| formula | space group | system | method | remark | result |
|---|---|---|---|---|---|
| CuSbSnS4 | No. 74 | neutral point defect S_i, 28-atom cell | PBEsol | - | DOS within ~0.4 eV of EF 0.159 states/eV per atom |
| Y3PtZn3Si2 | No. 189 | - | PBEsol | - | bulk modulus B0 100 GPa |
| Li2BaCd2SiGe | No. 12 | - | PET-OMat-S (machine-learned potential) | - | GH 25.05 GPa; polycrystalline Young's modulus (Hill) 61.72 GPa; highest Γ-point phonon frequency of the simulation cell 321.7 cm^-1; alloy formation enthalpy from the R-3m parent compounds Li2BaCd2Ge2 and Li2BaCd2Si2 1.160 meV/atom; ν (Hill average) 0.232; polycrystalline longitudinal sound velocity 3.817 km/s |
| MgCd3HgO5 | No. 8 | - | vdW-DF-C09 | doubtful: it includes the strain energy of another functional's geometry | formation energy -1.59 eV atom⁻¹ |
| Ta2NbO6 | No. 136 | - | MS-B86bl | - | DOS within ~0.4 eV of EF 0.284 states/eV per atom |
| Ti3Ga | No. 223 | - | r2SCAN+D3(BJ) | - | DOS within ~0.4 eV of EF 1.223 states/eV per atom |
| LaAg3In2 | No. 194 | - | r²SCAN | - | unit-cell edge length a 4.816 angstrom; unit cell dimension c 13.54 angstrom; density 8.452 g/cm3; average nearest-neighbor distance ⟨dNN⟩ 2.950 angstrom; shortest interatomic distance 2.887 angstrom |
| ZrCuGa | No. 216 | neutral point defect Zr_Ga, 48-atom cell | r²SCAN | - | mean radial displacement of the defect's first coordination shell (positive outward) 0.044 angstrom; maximum host-atom displacement 0.089 angstrom |
| Pt3Bi4Te2(10-10) | No. 157 | 12.2 Å film | PBEsol | - | DOS within ~0.2 eV of EF 0.472 states/eV per atom |
| EuIr2Si2(1 0 0) | No. 139 | 8.1 Å film | PBEsol | - | magnetization M 1.35 μB/atom |
| BaPd2Ga | No. 194 | - | mBEEF | - | theoretical VBM–CBM gap 0.00 eV |
| Ti4ZnGeC2 | No. 187 | - | HSE06 | - | DOS within ~0.2 eV of EF 0.322 states/eV per atom |